Simulation summary

When gaseous ZrMeF⁻ (doublet, anion of: fluoro(methyl)zirconium) is calculated with PBE0-D3(BJ)//ωB97X-D3(BJ), the electronic energy of the quartet relative to the doublet is 0.23 eV.
When gaseous RuOI2⁺ (doublet, cation of: diiodooxoruthenium) is calculated with r2SCAN-D4//ωB97X-D3(BJ), the electronic energy of the quartet relative to the doublet is 0.17 eV.
We ran ωB97M-V//ωB97X-D3(BJ) on gaseous PtOBr2⁻ (doublet, anion of: dibromooxoplatinum) and found that its electronic energy of the quartet relative to the doublet is 0.17 eV.
We ran r2SCAN-D4//ωB97X-D3(BJ) on gaseous OsI4⁺ (doublet, cation of: osmium tetraiodide) (remark: the ion may have a lower form) and found that its electronic energy of the quartet relative to the doublet is 0.20 eV.
We ran B2GP-PLYP-D3(BJ)//ωB97X-D3(BJ) on gaseous Ru(MeCp)H⁻ (doublet, anion of: hydrido(methylcyclopentadienyl)ruthenium) (remark: a ground state's spin is unsure) and found that its electronic energy of the quartet relative to the doublet is 0.27 eV.
We ran PBE0-D3(BJ)//ωB97X-D3(BJ) on gaseous IrOF4 (name: tetrafluorooxoiridium) and found that its electronic energy of the quartet relative to the doublet is 0.10 eV.
We ran PBE0-D3(BJ)//ωB97X-D3(BJ) on gaseous PtOBr2⁺ (doublet, cation of: dibromooxoplatinum) and found that its electronic energy of the quartet relative to the doublet is 0.50 eV.
We ran r2SCAN-D4//ωB97X-D3(BJ) on gaseous Ir(OAc)⁻ (doublet, rearranged, anion of: (acetato)iridium) (remark: a ground state's spin is unsure) and found that its electronic energy of the quartet relative to the doublet is -0.02 eV.
When gaseous ReBr5⁺ (doublet, cation of: rhenium pentabromide) is calculated with r2SCAN-D4//ωB97X-D3(BJ), the electronic energy of the quartet relative to the doublet is 0.49 eV.
When gaseous RuBr4⁺ (doublet, cation of: ruthenium tetrabromide) is calculated with ωB97M-V//ωB97X-D3(BJ), the electronic energy of the quartet relative to the doublet is 0.33 eV.
When gaseous W(O)H2⁻ (doublet, anion of: dihydridooxotungsten) is calculated with r2SCAN-D4//ωB97X-D3(BJ) (remark: a ground state's spin is unsure), the electronic energy of the quartet relative to the doublet is 0.02 eV.
When gaseous W(CO)(PH3)⁻ (doublet, anion of: carbonyl(phosphine)tungsten) is calculated with r2SCAN-D4//ωB97X-D3(BJ), the electronic energy of the quartet relative to the doublet is 0.15 eV.
When gaseous W(CO)2(NH3)⁻ (doublet, anion of: amminedicarbonyltungsten) is calculated with r2SCAN-D4//ωB97X-D3(BJ), the electronic energy of the quartet relative to the doublet is 0.17 eV.
We ran PBE0-D3(BJ)//ωB97X-D3(BJ) on gaseous OsO2⁺ (doublet, cation of: osmium dioxide) and found that its electronic energy of the quartet relative to the doublet is 0.12 eV.
When gaseous W(OMe)4⁻ (doublet, anion of: tetramethoxotungsten) is calculated with PBE0-D3(BJ)//ωB97X-D3(BJ), the electronic energy of the quartet relative to the doublet is 0.27 eV.
When gaseous Rh(iPr-amd)⁺ (doublet, cation of: (N,N'-diisopropylacetamidinato)rhodium) is calculated with ωB97M-V//ωB97X-D3(BJ), the electronic energy of the quartet relative to the doublet is 0.48 eV.